We ran r2SCAN+rVV10//rev-vdW-DF2 on the surface reaction HCHO(ads) → HCO(ads) + H(ads) on Mo(110) precovered with 2.3 ethylcyclopentadienyl groups per nm² (slab area 1.75 × 10⁻¹⁴ cm² per cell) (remark: the same calculation in rev-vdW-DF2 missed its lab check on clean surfaces' barriers; any barrier to entering the layer is left out) and found that its energy of the transition state relative to the gas-phase reactant is -1.95 eV.
When the reaction Ru(CH2CHCH2)2(cod)* → Ru(CH2CHCH2)(CH2CCH2)(cod)* + H* on Ru(0001) precovered with 7.5 NH per nm² (1.59 nm² cell, cod: 1,5-cyclooctadiene) is calculated with rev-vdW-DF2 (remark: this method missed its lab check on clean surfaces' barriers; the layer has a lower arrangement that the search missed; any barrier to entering the layer is left out), the energy of the transition state relative to the gas-phase reactant is -0.20 eV.